crystal, case, functional, B-Si bond length of the newly formed bond in the product [angstrom], H-Si bond length of the newly formed bond in the product [angstrom]
otherwise H-covered Si(111), "reaction BH3(g) → BH2* + H* (dissociative adsorption) at two neighbouring top atoms (bare Si and bare Si), 1.15 nm² cell", r²SCAN+rVV10, 1.97, 1.49